Compound  Space group  Method  net spin moment [μ_B/atom]
BaHgS2  Pmc21  DFT (PBE)  0.00
Sc2AsS  P4/mmm  r2SCAN meta-GGA  0.00
SrHgF4  I41/amd  r2SCAN meta-GGA  0.00
Mn3Sb  Cmcm  r2SCAN meta-GGA  0.00